Simulation summary

reaction Mo(CH2CHCH2)Cp(CO)2(g) + 4 N2H4(g) → Mo(s) + 8 HCN(g) + 2 CO(g) + 9 H2(g)
functional: optB88-vdW//rev-vdW-DF2
remark: this method missed its lab check, putting depositions too far uphill
electronic reaction energy: 10.29 eV
reaction free energy with each gas at 1 bar (200 °C): -1.74 eV
reaction free energy with each gas at 1 bar (300 °C): -3.71 eV
reaction free energy with each gas at 1 bar (400 °C): -5.70 eV